First-principles data

At the r²SCAN on HSE06 geometries level, the V_Al-Y_Al complex in wurtzite AlN (P63mc, No. 186) (charge 0, spin 3/2, about Cs symmetry, nucleus: Al with 4 N at 1.87 to 1.88 Å, 1.88 Å from the atom with the most spin, mean of 2 alike) (remark: the sign means little, as η is near 1) shows a quadrupole coupling eQVzz/h of ²⁷Al of 2.60 MHz.